First-principles data

Formula & Space group & Method & Weighted hole mobility, the mobility times the density-of-states mass to the power 3/2 [cm²/(V s)] & Hole mobility in the basal plane, where the crystal is tetragonal, trigonal or hexagonal [cm²/(V s)] \\
\hline
GeSi & R$\bar{3}$m & PBEsol, with HSE06's band energies & 420 & 1500 \\